{"compound": "Y_Hf–V_O pair at the 180° (100) DW in polar o-phase Hf₀.₅Zr₀.₅O₂ (Pca2_1)", "system": "tetragonal displacement pattern kept, polar layers unshifted, cations ordered on alternate (001) planes, +1 charge state, defect at (x, y, z) = (0, 0, 0) and (0.25, -0.25, 0.25) of the nonpolar parent cell, 3-fold O site, areal defect density 1/(51 Å²) on the wall, which moves with no O leaving its cation tetrahedron", "method": "r2SCAN on r2SCAN+rVV10 geometries", "remark": "not checked against measurements; depends on the cell's width", "DW migration barrier, defect-free, same wall area [eV]": 0.292}
{"compound": "Ce substituting for Al at the 180° domain wall on (11-20) in wurtzite AlN", "system": "armchair IDB with a defect of charge +1 per 107 Å² of wall, coherent flat-wall migration", "method": "r2SCAN+rVV10", "remark": "not checked against measurements", "DW migration barrier, defect-free, same wall area [eV]": 2.042}
{"compound": "Bi substituting for Hf at the 180° domain wall on (010) in ferroelectric orthorhombic (Pca2_1) Hf₀.₅Zr₀.₅O₂", "system": "with tetragonal displacements inverted across the wall and no slip of the polar layers, giving local Pbca order, alternating cation planes normal to c, charge state -1, defect occupying (0, 0, 0) in reduced coordinates of the nonpolar parent, 53 Å² of wall per defect, wall motion taking oxygen across the cation plane", "method": "r2SCAN on r2SCAN+rVV10 geometries", "remark": "not checked against measurements", "DW migration barrier, defect-free, same wall area [eV]": 0.774}
{"compound": "proton bound to O at the 180° domain wall on (11-20) in R3c LiTaO3", "system": "on the Y wall with the defect in charge state +1 at (0.625, 0.875, 0.25) of the paraelectric parent's rhombohedral cell, one defect every 81 Å² of wall", "method": "PBEsol on r2SCAN+rVV10 geometries", "remark": "not checked against measurements", "DW migration barrier, defect-free, same wall area [eV]": 0.105}